Computed values

HSE06 (relaxed in HSE06) run on defect of charge +2 consisting of holes self-trapped as a peroxide in an amorphous oxide of indium, gallium and zinc in the atomic ratio 1:1:2, within a few Å of a VBM O site, initial bonds: O–Zn 1.88 Å, O–Zn 1.90 Å, O–Zn 1.91 Å (remark: a learned potential made the glass; not checked against measurements, and a related check on crystals missed; one site in one model; includes a lasting rearrangement of the glass) finished: charge-state transition level (+2/0) under the CBM = 1.85 eV, charge-state transition level (+2/+1) under the CBM = 1.82 eV, charge-state transition level (+2/0) referenced to the VBM = 0.66 eV, charge-state transition level (+2/+1) referenced to the VBM = 0.68 eV
optB88-vdW//rev-vdW-DF2 run on the reaction Mo(CH3C(O)CHC(CH2)O)(acac)* → Mo(acac)* + CH3C(O)CHC(CH2)O* on Mo(321), acac: acetylacetonate (remark: the same calculation in rev-vdW-DF2 missed its lab check; the barrier may be too low, as DFT didn't follow the whole path) finished: activation barrier relative to the adsorbed reactant = 1.74 eV
HSE06+rVV10 on r2SCAN+rVV10 geometries run on single Ga atom on free-standing graphene with a four-atom hole made by removing one C and the three atoms bonded to it, whose 6 rim atoms each carry one H (remark: the same calculation in r2SCAN+rVV10 missed its lab check) finished: binding strength at the deepest site, measured from the isolated atom (positive if bound) = 1.88 eV, ΔETS for atom permeation, referenced to the gas-phase atom = -0.23 eV, lowest-energy-site energy with respect to an adatom on the pristine monolayer = -0.88 eV, energy relative to an adatom on the pristine sheet at the transition state for passing through = 0.77 eV
PBEsol on rescaled r2SCAN geometries run on hexagonal Pd2Si (No. 189), fluorine at an interstitial site (F_{i}), most favorable site, F 1-fold coordinated to Si, μ_F referenced to HF consumed and H2 formed (remark: not checked against measurements) finished: heat of solution without zero-point correction = 2.12 eV, energy of dissolution (r2SCAN ZPVE included) = 2.06 eV
r²SCAN run on oxygen interstitial (O_i) in amorphous Ga-Zn oxide with Ga:Zn = 1:2, site geometry at q = 0: peroxide, O(1)–Ga 1.89 Å, O(1)–Zn 2.03 Å, O(2)–Zn 2.05, 2.23, 2.24 Å (remark: a learned potential made the glass; not checked against measurements, and a related check on crystals missed; a single hole may be bound too weakly; one site in one model) finished: effective U parameter (correlation energy) = 0.13 eV
LDA run on polar orthorhombic (space group No. 29) HfO2 co-substituted with Gd (6.25% of cation sites) and Sc (6.25% of cation sites) plus compensating O-site vacancies (3.12% of O sites), zero stress, single Hf28Gd2Sc2O62 SQS, homogeneous polarization switching via Pbcm, O ions crossing the cation planes (remark: the same calculation in r2SCAN+rVV10 missed its lab check; real films switch at far lower fields) finished: forward intrinsic coercive field (maximum-slope estimate from the switching path) = 20.2 MV/cm, ideal coercive field from the steepest point of the switching energy profile, backward = 22.0 MV/cm
r2SCAN ΔSCF on r2SCAN+rVV10 geometries run on 2×1-reconstructed Si(100) slab with both atoms of every dimer singly H-terminated, Co atom (in C3CoNO4; bonded to 3 C and N) of reacted Co(CO)3(NO) (inserted into a surface Si-Si bond), adsorbate coverage of 0.85 per nm² (remark: its lab check passed, but had no case like this; its calibration, in a metal, may not carry over; other products may be lower; less sure, as electrons probably drifted into a level that the hole pulls down; less sure for a transition metal in a compound) finished: Co 2p3/2 XPS peak position on a binding-energy scale zeroed at the adsorbate-free surface's vacuum level and calibrated with one measured line = 785.30 eV
PBE0-D3(BJ) run on gas-phase reaction PMe2(nPr) → PMe2 + nPr finished: BDE_298 = 288.0 kJ/mol, reaction entropy at 298 K and 1 bar = 191 J/(mol K)
r2SCAN-D4//ωB97X-D3(BJ) run on gaseous TaI5, name: tantalum pentaiodide (remark: not checked against measurements) finished: IE_ad (rearranged cation structure) = 8.07 eV, adiabatic electron affinity Eea = 2.88 eV
r2SCAN+rVV10 run on an adatom of Se on free-standing monolayer 2H-WS2 (remark: such values missed their lab check) finished: charge-state transition level (0/-1) referenced to the VBM = 2.37 eV, charge-state transition level (0/-1) under the CBM = -0.40 eV, Fermi-level position of the 0/-1 charge-state transition, with the vacuum level as zero = -3.58 eV
optB88-vdW//rev-vdW-DF2 run on C2H5 adsorbed on Si-terminated ZrSi2(021) (axes c < a < b) (remark: the same calculation in rev-vdW-DF2 missed its lab check) finished: formation energy w.r.t. CH4(g) + H2(g) = 0.27 eV
ωB97M(2)//PBE0-D3(BJ) run on gas-phase reaction Hf(NEtMe)4 + NH3 → Hf(NH2)(NEtMe)3 + HNEtMe (remark: not checked against measurements; the barrier from the reactants' complex may be much higher) finished: single-step enthalpy barrier at 298 K from separated reactants = 9.4 kJ/mol
B2GP-PLYP-D3(BJ)//ωB97X-D3(BJ) run on gas-phase dissociative electron attachment e⁻ + Mn(allyl)2 → Mn(allyl) + allyl⁻ (remark: not checked against measurements; a ground state's spin is unsure; spin-contaminated) finished: thermodynamic energy threshold E_thr at 0 K = 1.73 eV
LDA on r2SCAN+rVV10 geometries run on slab model of the tetragonal HfO2 (101) surface (P42/nmc, free-standing, 5 cation layers), top and bottom surfaces each with 2 O swapped for as many NH per 45 Å², Miller indices of the 3.6 × 3.6 × 5.2 Å cell (remark: not checked against measurements) finished: parent-crystal ΔE vs. bulk monoclinic (P21/c) = 114.6 meV per cation
B2GP-PLYP-D3(BJ)//ωB97X-D3(BJ) run on fragmentation of gaseous PO(OH) into PO and OH⁻ upon electron capture (remark: not checked against measurements) finished: thermodynamic energy threshold E_thr at 0 K = 2.93 eV
ωB97X-D3(BJ) run on gaseous RhBr3, name: rhodium tribromide (remark: a ground state's spin is unsure) finished: zero-point energy EZP = 0.072 eV
rev-vdW-DF2//r2SCAN+rVV10 run on (10-10) facet of LaCl3, reaction La(CO)* + CO(g) → La(CO)2* at a top La atom (originally bonded to 8 Cl), surface area of 1.96 nm² per cell (remark: not checked against measurements; a state may be metastable) finished: energy of reaction for ligand uptake = -0.07 eV
r²SCAN run on Al2O3 (R-3c), corundum-type structure, in uniaxial strain normal to (0001), lateral lattice held (remark: past the first instability in r2SCAN) finished: true stress σ at a tensile strain of 15% = 58.6 GPa, true stress σ at a tensile strain of 18% = 63.4 GPa, true stress σ at a tensile strain of 21% = 61.6 GPa
r2SCAN+rVV10 run on (001) facet of CuCl2, top Cu atom (originally bonded to 4 Cl) carrying 2 py (py = pyridine), surface area of 1.67 nm² per cell (remark: a lower magnetic state may exist; a state may be metastable) finished: Bader charge q of the copper atom = 1.05 e, sum of the Bader charges of the ligands = 0.35 e, distance the Cu atom is displaced outwards = 2.50 angstrom, length of the shortest bond between Cu and a surface atom = 2.29 angstrom, Nb(Cu–surface), remaining = 3
r²SCAN run on amorphous Ga-Zn oxide (Ga:Zn = 1:1), O atom (bonded to 1 Ga and 2 Zn; 3.01 Å from the defect) at interstitial H (charge -1; as a hydroxyl; nearest metals Ga at 2.3 Å, Zn at 2.5 Å, Zn at 2.8 Å, Zn at 2.9 Å and Zn at 3.0 Å) (remark: such values missed their lab check; a learned potential made the glass; metals trap two of the electrons, and in HSE06 such forms are almost never as stable as charge +1; includes a lasting rearrangement of the glass) finished: ¹⁷O quadrupole coupling constant (C_Q) = 5.01 MHz, ηQ = 0.61
r2SCAN with semicore states run on amorphous Ga-Zn-O with Ga:Zn = 2:1, O atom (bonded to 4 Ga at 1.89 to 2.18 Å), undefected host, quenched structure no. 2 (remark: such values missed their lab check; a learned potential made the glass) finished: ¹⁷O quadrupole coupling constant (C_Q) = 3.43 MHz
transition-state theory on r2SCAN+rVV10 (no better than guessing on published processes) run on clean Cu(111) surface versus an a-Al2O3 surface with 7.2 OH groups per nm², initial uptake of isopropoxodimethylaluminium after the inhibitor bis(dimethylamino)dimethylsilane (100 Pa; a layer with a one-molecule gap in each cell wherever it stays), precursor partial pressure 10 Pa (remark: this method missed its lab check on sticking probabilities; first steps on ideal surfaces, not a film's selectivity; one patch of a glass that a learned potential made; the slab has a lower form; this approach missed its lab check on selectivity) finished: lg of the substrate-to-substrate uptake rate ratio, Cu(111) divided by Al2O3, T = 150 °C = 0.0
r2SCAN + Boltzmann transport with a constant relaxation time run on Zr5RuSb3 (P63/mcm), r2SCAN structure (remark: this method missed its lab check on Hall coefficients for a constant mean free path; the mean Hall coefficient's sign depends on the scattering that is assumed) finished: ordinary RH at 295 K (H ∥ a, low-field limit, negative if electron-like) = 5.09 ×10⁻¹⁰ m³/C, low-field ordinary RH (295 K, H ∥ c) = -13.3 ×10⁻¹⁰ m³/C, low-field ordinary Hall constant at 295 K, averaged over field directions (positive if hole-like) = -1.04 ×10⁻¹⁰ m³/C
HSE06 on r2SCAN geometries run on amorphous form of InGaZnO4, O atom (bonded to 2 In and 1 Zn; 3.25 Å from the defect) at an O vacancy (charge 0; the missing O was bonded to 2 In, 1 Ga and 1 Zn; nearest metals Ga at 1.4 Å, In at 2.0 Å, Zn at 2.5 Å, In at 2.7 Å and Zn at 3.2 Å) (remark: such values missed their lab check; a learned potential made the glass) finished: ¹⁷O quadrupole coupling constant (C_Q) = 6.01 MHz